Mn4C3N (P-6m2) by r2SCAN -> formation energy 0.2 eV atom⁻¹
hexagonal cobalt(II) oxide (P6_3/mmc) by r2SCAN+U -> formation energy -1.1 eV atom⁻¹; vs observed: CoO (cubic, Fm-3m): formation enthalpy = -239.3 kJ/mol (298 K)
triclinic ordered MnSn0.5Ge0.5 (P-1) by r2SCAN -> formation energy -0.1 eV atom⁻¹
orthorhombic InHg2AgTe4 (Pmn2_1) by r2SCAN+rVV10 -> formation energy -0.2 eV atom⁻¹
Au2ZrOSe4 (P21/m) by r2SCAN+rVV10 -> formation energy -1.0 eV atom⁻¹
trigonal In2Sc2N3 (P3m1) by r2SCAN -> formation energy -1.2 eV atom⁻¹
Ti3W4C5 (R-3m) by r2SCAN -> formation energy -0.6 eV atom⁻¹
hexagonal Hf2Ag3NaO6 (P6_322) by r2SCAN -> formation energy -2.2 eV atom⁻¹
tetragonal GaMnZnCuO4 (I-4) by HSEsol -> formation energy -1.6 eV atom⁻¹
V2WO8 (Cm) by r2SCAN -> formation energy -2.4 eV atom⁻¹
orthorhombic GaAg (Pnma), treated as non-magnetic by r2SCAN -> formation energy 0.0 eV atom⁻¹
orthorhombic Ru3O4 (C222_1) by r2SCAN -> formation energy -0.9 eV atom⁻¹